DFT results

Q: What does HSE06 give for O_i near the a-Al₂O₃/a-SiO₂ interface (within amorphous Al₂O₃, 2.0 Å off interface 1, attached to 3 Al in charge state q = +2, to 4 Al in charge state q = -2) (remark: one site in one model; a metastable level; includes a wider rearrangement of the stack; the defect moves or rebonds away from this site; not converged with the cell's size; this method missed its lab check)?
A: The unrelaxed trap level (+1 → 0, initial-state geometry) above the valence band top of amorphous Al₂O₃ is 3.04 eV, the ionic relaxation energy in charge state 0 after a vertical transition from charge state +1 is 1.79 eV, the unrelaxed trap level (0 → +1, initial-state geometry) above the valence band top of amorphous Al₂O₃ is -0.12 eV, the ionic relaxation energy in charge state +1 after a vertical transition from charge state 0 is 1.36 eV and the offset ΔQ of the potential energy minima in the configuration coordinate diagram, +1/0 is 3.0 amu^½ Å.

Task: estimate the r2SCAN ΔSCF result for an O atom (of a hydroxyl; neighbours Ga at 2.02 Å (which has 5 O), Ga at 2.15 Å (5 O), In at 2.32 Å (6 O); H at 0.991 Å; 0.99 Å from the defect) at interstitial H (charge +1; as a hydroxyl; nearest metals Ga at 2.5 Å, Ga at 2.6 Å, In at 2.8 Å, Ga at 2.8 Å and Ga at 2.8 Å) in a-In-Ga-O (cation ratio In:Ga = 1:5) (remark: a learned potential made the glass; includes a lasting rearrangement of the glass; without the cell's charged background, about 0.2 eV higher per unit of positive charge).
Answer: ΔBE(O 1s) relative to the O mean in the defect-free film 1.31 eV

Task: estimate the r2SCAN+rVV10//rev-vdW-DF2 result for the reaction Al(C2H5)2(dmap)* → Al(C2H5)2* + dmap* on Al/Cu-terminated θ-CuAl2(101) (dmap: 1-dimethylamino-2-propoxide) (remark: this method puts whole depositions too far uphill).
Answer: reaction energy for separately adsorbed reactants and products 0.23 eV

Task: estimate the PW6B95-D3(BJ)//ωB97X-D3(BJ) result for the vapor-phase conversion of RuH₂F₃ and SiH₄ into RuH₃F₂ and SiH₃F by exchange of ligands (remark: not checked against measurements; a species has a lower, rearranged form; a species is a high-lying doublet, not what would really form).
Answer: molar reaction enthalpy Δ_rH at T = 298 K -249.5 kJ mol⁻¹

Task: estimate the optB86b-vdW result for a 6-layer stack of BN in Ab Ca Ab Ca Ab Bc stacking (sites lettered from the bottom, anions in capitals) (remark: not checked against measurements).
Answer: calculated band gap 4.2 eV

Task: estimate the transition-state theory on HSE06-D3(BJ)//r2SCAN+rVV10 result for the reaction AsH* → As* + H* (decomposition of an adsorbed fragment; the group's H moves to a surface Ge atom that is two bonds from its site) bridging the two atoms of one dimer (Ge and Ge) on clean Si(001)-2×1 apart from a top layer of Ge (in-plane supercell area of 2.36 nm²) (remark: r2SCAN+rVV10 missed its lab check on barriers; the path was followed in a higher electronic state).
Answer: log10 of the first-order rate constant for barrier crossing in 1/s at 400 °C 4.9, log10 of the first-order rate constant for barrier crossing in 1/s at 600 °C 6.8, log10 of the first-order rate constant for barrier crossing in 1/s at 800 °C 8.0 and log10 of the first-order rate constant for barrier crossing in 1/s at 1000 °C 8.8

Q: What does r²SCAN give for an O atom (bonded to 3 In and 1 Zn at 2.05 to 2.23 Å) in a-In-Zn-O (cation ratio In:Zn = 1:3) (defect-free, melt-quenched sample 6) (remark: such values missed their lab check; a learned potential made the glass)?
A: The C_Q (e²qQ/h) of ¹⁷O is 3.64 MHz and the asymmetry parameter of the nuclear quadrupole interaction is 0.60.

Task: estimate the rev-vdW-DF2//r2SCAN+rVV10 result for the reaction O-AlEt2* + H2O → O-AlEt(OH)* + C2H6 (co-reactant's ligand exchange; following O-H* + AlEt3 → O-AlEt2* + C2H6; the grafted Al is bonded to one O and one OH of the surface) on amorphous Ta2O5 with 4.7 OH per nm² (1.27 nm² cell) (remark: r2SCAN+rVV10 missed its lab check on barriers; a lower path may exist; one patch of a glass that a learned potential made).
Answer: energy barrier measured from the adsorbed state 0.91 eV, energy of the transition state above the separated reactants 0.16 eV and barrier for the back reaction of the adsorbed products 1.91 eV